Calculated properties

At the r²SCAN+D3(BJ) level, CdPd2Ba (Pmmn) shows a calculated band gap of 0.0 eV.